First-principles data

Within r2SCAN+rVV10, a free-standing HfO2 slab (parent phase: monoclinic P21/c, orientation: (001), cation layers: 7) (without adsorbed species) (remark: not checked against measurements; the k-mesh can miss a band edge) is found to have an E_vac − E_CBM(bulk) averaged over both faces of 3.21 eV.

a free-standing (111) film of 5 cation layers cut from cubic (Fm-3m) ZrO2 (at -3% biaxial strain, bare, held to its symmetry) was studied in one-shot HSE06 on r2SCAN+rVV10 orbitals and geometries (remark: not checked against measurements; keeps its phase only while its symmetry is held; the k-mesh can miss a band edge), where its E_vac − E_CBM(bulk) averaged over both faces equals 3.00 eV.